Simulation summary

WPt2 (Immm) (r2SCAN structure, axes a < b < c) was studied in LAK, where its vF (Fermi-surface average) equals 6.87 ×10⁵ m/s.